First-principles data

| compound | case | functional | remark | ΔE_B(Zn 1s, initial state) with respect to the pristine-film Zn average [eV] | Zn 1s binding energy shift without final-state effects, relative to the same atom in the absence of the defect [eV] |
|---|---|---|---|---|---|
| amorphous InGaZnO4 | Zn atom (neighbours O at 1.98, 2.00 and 2.00 Å; H at 1.66 Å; nearest metal Zn at 2.66 Å; 1.66 Å from the defect) at an O vacancy holding two H (charge +2; as one H on metal and a hydroxyl; the missing O was bonded to 1 Ga and 3 Zn; nearest metals Zn at 1.8 Å, Zn at 1.9 Å, Zn at 2.7 Å, Ga at 3.1 Å and In at 3.4 Å) | r2SCAN meta-GGA | not checked against measurements; a learned potential made the glass; without the cell's charged background, about 0.2 eV higher per unit of positive charge; with the core hole its sign may differ | 0.86 | 0.67 |
| amorphous indium gallium zinc oxide with an atomic ratio of In:Ga:Zn = 1:1:4 | Zn atom (bonded to 5 O; 3.11 Å from the defect) at an O vacancy (charge +2; the missing O was bonded to 1 Ga and 3 Zn; nearest metals Zn at 2.2 Å, Zn at 2.4 Å, Ga at 2.4 Å, Zn at 2.6 Å and Ga at 3.1 Å) | r2SCAN meta-GGA | not checked against measurements; a learned potential made the glass; without the cell's charged background, about 0.2 eV higher per unit of positive charge; with the core hole its sign may differ | -0.04 | -0.35 |